DFT results

formula	symmetry	method	result
Pt3PdCr	Cm	PBEsol	polycrystalline Poisson's ratio ν (Hill average) 0.278; longitudinal wave velocity of the polycrystalline aggregate 4.397 km s⁻¹; polycrystalline shear wave velocity 2.437 km s⁻¹; ΘD (elastic) 333.1 K
SbH4Br	P4/nmm	HSE06+D3	polycrystalline Poisson's ratio ν (Hill average) 0.281